Calculated properties

At the r2SCAN+rVV10 level, SrCa3Te4 in Cmmm shows a linear pressure coefficient of E_g of -67.9 meV/GPa, a theoretical volumetric deformation potential of the energy gap of 2.74 eV, a theoretical change in the smallest direct energy gap per unit volumetric strain of 2.74 eV and a B of 40.3 GPa. At the DFT-r2SCAN level, monoclinic Ce6Os2Pb in C2/m, No. 12 shows an atomic volume of 26 Å3/atom. According to r2SCAN+rVV10, monoclinic GaTaOBr4 in C2, No. 5 has an effective mass of electrons of 0.93 m0. According to DFT-r2SCAN, triclinic Ti5Mo in P-1, No. 2 has an intensity reflection coefficient at 450 nm of 53 %, an intensity reflection coefficient at 550 nm of 55 %, an intensity reflection coefficient at 633 nm of 57 % and an intensity reflection coefficient at 650 nm of 58 %. According to DFT-HSE06, triclinic C15H12BrNO2S in P-1, No. 2 has a theoretical energy band gap of 3.0 eV. According to DFT-r2SCAN, hexagonal Cs6Ag2O in P63mc, No. 186 has a shortest Cs–O bond length of 2.84 Å and a shortest Cs–Ag bond length of 4.01 Å. At the DFT-r2SCAN level, hexagonal AgAu6Zn6 in P6/mmm, No. 191 shows a plasma frequency ω_p of 6.69 eV, a r.m.s. Fermi speed of 10.0 ×10⁵ m/s, a λ × ρ_0 of 11.6 ×10⁻¹⁶ Ω m², a minimum plasma energy ħω_p of 6.34 eV, a ħω_p (max) of 7.33 eV and an electrical resistivity times electron mean free path (ρ·λ) for transport along the best axis of 10.3 ×10⁻¹⁶ Ω m². At the DFT-r2SCAN level, monoclinic Y6ScIn2 in C2/m, No. 12 shows a single-crystal elastic constant C44 of 35.2 GPa, a single-crystal elastic constant C55 of 27.2 GPa, a single-crystal elastic constant C66 of 39.1 GPa, a single-crystal elastic constant C15 of -10.4 GPa, a single-crystal elastic constant C25 of 5.0 GPa and a single-crystal elastic constant C35 of 7.6 GPa. At the DFT-r2SCAN level, orthorhombic Sr2ZnSnO5 in Cmc21, No. 36 shows an average Bader volume of Sr of 16.0 Å^3, an average Bader volume of Zn of 10.5 Å^3, an average Bader volume of Sn of 10.6 Å^3 and an average Bader volume of O of 14.1 Å^3. According to r2SCAN+U, CaPuTi2O6 in Pc has a shortest Ti–O bond length of 1.95 Å, a shortest Pu–O bond length of 2.34 Å and a shortest Ca–O bond length of 2.36 Å. According to DFT-r2SCAN, HfRh3Zn2 in P-3m1 has an intensity reflection coefficient at 450 nm of 49 %, an intensity reflection coefficient at 550 nm of 50 %, an intensity reflection coefficient at 633 nm of 53 % and an intensity reflection coefficient at 650 nm of 53 %. According to r2SCAN+rVV10, triclinic C17H11NO in P-1, No. 2 has a hole effective mass m_h* at 9° from [100] of 4.7 m0 and a hole effective mass at 13° from the normal to the ac plane of 6.5 m0. According to DFT-r2SCAN, triclinic Y4Zr3O12 in P1, No. 1 has a K/μ of 2.21, a longitudinal speed of sound of 7.17 km/s, a S-wave velocity V_S of 3.81 km/s, a Debye sound velocity v_D of 4.25 km/s, a Debye temperature of 537 K and a minimum lattice thermal conductivity of 1.5 W m-1 K-1. According to DFT-r2SCAN, monoclinic SrRhZn3 in C2/m, No. 12 has a ρ × λ (worst axis) of 44.6 ×10⁻¹⁶ Ω m². At the r2SCAN+U level, triclinic Rb2WClF6 in P1, No. 1 shows a n(Rb 4p) per atom summed over filled states of 6.0, a rubidium 4p band centre (filled states only, valence band top at zero) of -9.28 eV, a n(W 5d) per atom summed over filled states of 2.9, a tungsten 5d band centre (filled states only, valence band top at zero) of -5.77 eV, a n(Cl 3p) per atom summed over filled states of 5.8 and a chlorine 3p band centre (filled states only, valence band top at zero) of -0.48 eV. According to DFT-r2SCAN, orthorhombic Hf2O in Pnnm, No. 58 has an average Bader volume of Hf of 17.8 Å^3 and an average Bader volume of O of 10.1 Å^3.